{"compound": "Cs2PdS2", "space_group": "Cmc21", "system": "(100) surface, 5.5 Å film", "method": "PET-OMAD-S (machine-learned potential)", "surface formation energy [J m-2]": 0.57}